CsPuSn2Br8 (space group P-1) | r2SCAN+rVV10 | density of states effective mass for electrons: 12 m_e | conduction-band effective DOS at 300 K: 9.8e+20 per cm³ | energy offset of the next same-spin conduction band: 0.06 eV | spin splitting between the conduction band edges: 1.36 eV | effective hole mass for density of states calculations: 15 m_e | valence-band effective DOS at 300 K: 1.4e+21 per cm³